At the PBEsol ΔSCF on r²SCAN+rVV10 geometries level, a surface Rh atom (bonded to H and 9 Rh, and to C of the adsorbate; 0.1 Å above the adsorbate-free surface's top heavy atom) beside reacted CH2 (split into CH (on Rh) and H (on Rh)) on adsorbate-free Rh(111) (coverage = 1.01/nm2) (remark: other products may be lower) shows a Rh 3d5/2 core-level binding energy (CLBE, Fermi-level reference, aligned to one measured peak) of 307.09 eV and a Rh 3d5/2 BE shift from the substrate signal of -0.13 eV.